When MgZnHf2O6 in R3 (-2.4% biaxial strain in (0001), no Poisson relaxation) is calculated with DFT (r2SCAN), the average in-plane normal stress (+ tensile, − compressive) is -12.68 GPa. When Ruddlesden–Popper Li2SrNb2O7 in I4/mmm (+2% biaxial strain in (001), no Poisson relaxation) is calculated with HSE06@PBE, the theoretical Eg (direct) is 3.928 eV.